Simulation summary

* rhombohedral ZnCdC2O6 (R-3): PET-MAD-S 1.6 (machine-learned potential) mixing energy relative to CdCO3 and ZnCO3 in the R-3c structure -1.738 meV/atom